formula	case	functional	remark	result
interstitial H in amorphous In-Ga-Zn oxide (In:Ga:Zn = 1:1:4)	156-atom sample no. 1	r2SCAN	a learned potential made the glass; not checked against measurements; the RPA puts such levels lower in energy	transition level below conduction band (+1/-1, between each charge's most stable site, counting only the hydride at -1) -1.02 eV
AlB2-type zirconium boride	cell and coordinates from the r²SCAN meta-GGA	r²SCAN with spin–orbit coupling + Boltzmann transport with a constant relaxation time	the same calculation in r2SCAN missed its lab check on Hall coefficients for a constant mean free path	ordinary weak-field Hall coefficient at 295 K (negative if electron-like) (field along a) -23.0 ×10⁻¹⁰ m³/C; ordinary weak-field Hall coefficient at 295 K (negative if electron-like) (field along c) -13.9 ×10⁻¹⁰ m³/C; ordinary weak-field Hall coefficient at 295 K (negative if electron-like) (averaged over directions) -20.0 ×10⁻¹⁰ m³/C
aqueous-phase Si-Si bond-breaking reaction of HF2⁻ with Si(OSiH3)2(SiH3)-SiH3 (a model compound for silicon underneath its native oxide layer)	3 added explicit waters, c(etchant) = 1 mol/L, along the associative path	r²SCAN-D4/SMD//B3LYP-D4	this method missed its lab check; B3LYP-D4 and ωB97M-V disagree, so the saddle may be misplaced	Gibbs energy barrier at 25 °C (largest rise from the reactants or any minimum reached first) 58.8 kJ/mol; log10 of the Eyring rate per bond in s⁻¹ (25 °C, 1 mol/L of etchant) 2.5
gaseous IO2	name: iodine dioxide	ωB97X-D3(BJ)	-	I-O distance (center to ligand) 1.781 Å; O-I-O angle 109 degrees